dihafnium sulfide (P63/mmc), point defect Cu_Hf, 1 in 16 by HSE06 -> average DOS within approximately ±0.4 eV of the Fermi level 0.191 states/eV per atom
BaMnFeAs2 (I-4m2) by r2SCAN (remark: doubtful) -> average DOS within approximately ±0.4 eV of the Fermi level 0.633 states/eV per atom, spin polarization near the Fermi level -13.97 %
SrAcO2I (I4mm) by PBEsol -> mean high-frequency relative permittivity 4.340, long-wavelength index of refraction (isotropic average) 2.083
NbFeGe (Pnma) by PBEsol+DMFT -> largest lasting magnetic moment of any d shell in the paramagnetic regime 0.393 μB, max. instantaneous d moment 1.783 μB, quasiparticle mass enhancement 1.421